| Formula | Symmetry | System | Theory | Remark | Result |
|---|---|---|---|---|---|
| beta-Si3N4 | - | Ag_Si, q = -1, S = 1, approx. Cs point group | HSE06 | - | sum of Ag atomic spin populations 0.63 electrons; sum of N atomic spin populations 1.31 electrons; sum of Si atomic spin populations 0.06 electrons |
| wurtzite ZnO | - | nearest-neighbor Ag_Zn–Va_O pair, spin-1/2 center with charge 0, near-Cs symmetry | HSE06 | this charge is never the stable one | sum of Ag atomic spin populations 0.19 electrons; sum of O atomic spin populations 0.37 electrons; sum of Zn atomic spin populations 0.43 electrons |
| rutile SnO2 | P4_2/mnm | Ag_Sn, Q = -1, S = 1, pseudo-D2h symmetry | DD-PBE0 on HSE06 geometries | - | sum of Ag atomic spin populations 0.89 electrons; sum of O atomic spin populations 1.10 electrons; sum of Sn atomic spin populations 0.01 electrons |
| MgO | Fm-3m | Ag_Mg, charge 0, spin 1/2, about D4h symmetry | HSE06 | - | sum of Ag atomic spin populations 0.51 electrons; sum of Mg atomic spin populations 0.00 electrons; sum of O atomic spin populations 0.49 electrons |